Within HSE06, Sr$_2$AlOsO$_6$ (Fm$\bar{3}$m, No. 225) is found to have a net magnetization of 0.0 μB per atom.
Within r²SCAN, Na$_{11}$Mn$_8$(PO$_4$)P$_8$ (C2, No. 5) is found to have a net magnetization of 0.0 μB per atom.
Within PBE, Lu$_2$AlSi$_2$ (Immm, No. 71) is found to have a net magnetization of 0.0 μB per atom.
Zn$_4$Ni$_3$Co$_2$Se$_9$ (C2, No. 5) was studied in r²SCAN, where its net magnetization equals 0.0 μB per atom.
fluorite cadmium fluoride was studied in r²SCAN, where its net magnetization equals 0.0 μB per atom.
Within r²SCAN, PbSnS$_3$ (Pnma, No. 62) is found to have a net magnetization of 0.0 μB per atom.
Within r²SCAN, URuSb (P-62m) (remark: the magnetic order is undecided) is found to have a net magnetization of 0.8 μB per atom.
CdSb$_2$ (I4$_1$22, No. 98) was studied in r2SCAN+rVV10, where its net magnetization equals 0.0 μB per atom.
Within r²SCAN, Li$_2$BaPb (Fm$\bar{3}$m, No. 225) is found to have a net magnetization of 0.0 μB per atom.
Within r²SCAN, Mg$_4$SnTe$_2$ (P3m1, No. 156) is found to have a net magnetization of 0.0 μB per atom.
Within r²SCAN, TiNi$_2$Be (Fm$\bar{3}$m, No. 225) is found to have a net magnetization of 0.0 μB per atom.
Within r²SCAN, AgCd$_2$GaO$_4$ (P$\bar{3}$m1, No. 164) is found to have a net magnetization of 0.0 μB per atom.
Within r²SCAN, Heusler LiNi$_2$Ge (Fm$\bar{3}$m, No. 225) is found to have a net magnetization of 0.0 μB per atom.
When Mn2VAl (Fm-3m) is measured, the saturation moment per atom is 0.485 μB (L21, 5 K). Within r²SCAN, Mn$_2$VAl (Fm$\bar{3}$m, No. 225) is found to have a net magnetization of 1.0 μB per atom.
Within r2SCAN+rVV10, Dy$_2$GeI$_2$ (P$\bar{3}$m1, No. 164) (remark: 4f moments left out) is found to have a net magnetization of 0.0 μB per atom.
Within PBE, PrSn$_3$ (Pm$\bar{3}$m, No. 221) (remark: 4f moments left out) is found to have a net magnetization of 0.0 μB per atom.
Within r²SCAN, LiTiCu$_4$ (F$\bar{4}$3m, No. 216) is found to have a net magnetization of 0.0 μB per atom.
Within r²SCAN, Th$_2$AlAs (Cmcm, No. 63) is found to have a net magnetization of 0.0 μB per atom.
YbMgSc4O8 (F-43m) was studied in PBE, where its net magnetization equals 0.0 μB per atom.
La$_4$Cu$_3$MoO$_{12}$ (Pmmn, No. 59) was studied in r²SCAN, where its net magnetization equals 0.0 μB per atom.
A-site-ordered perovskite LaCu$_3$Fe$_4$O$_{12}$ was studied in PBE, where its net magnetization equals 0.6 μB per atom.
SrCaF$_4$ (P2$_1$/m, No. 11) was studied in r²SCAN, where its net magnetization equals 0.0 μB per atom.
WO$_2$Cl (Imm2, No. 44) was studied in r²SCAN, where its net magnetization equals 0.0 μB per atom.
Within r²SCAN, YMgCoH$_6$ (F$\bar{4}$3m, No. 216) is found to have a net magnetization of 0.0 μB per atom.
Within r²SCAN, BaV$_3$Sb$_5$ (Cmmm, No. 65) is found to have a net magnetization of 0.2 μB per atom.
Within r²SCAN, LiTcO$_4$ (lithium pertechnetate) (P2/c, No. 13) is found to have a net magnetization of 0.0 μB per atom.
Within r2SCAN+rVV10, Fe$_3$WN$_4$ (Pmn2$_1$, No. 31) is found to have a net magnetization of 0.0 μB per atom.
Within r2SCAN+rVV10, Eu$_2$PBr (R$\bar{3}$m, No. 166) is found to have a net magnetization of 3.5 μB per atom.
Within PBE, SnSiO$_3$ (R3m, No. 160) is found to have a net magnetization of 0.0 μB per atom.
Within r²SCAN, Cs2TcF7 (P4/nmm) is found to have a net magnetization of 0.0 μB per atom.
Within r2SCANh, Ca$_2$TiO$_4$ (P2$_1$/c, No. 14) is found to have a net magnetization of 0.0 μB per atom.
LiNiO$_2$ (lithium nickel oxide) (C2, No. 5) was studied in r2SCAN+U, where its net magnetization equals 0.0 μB per atom.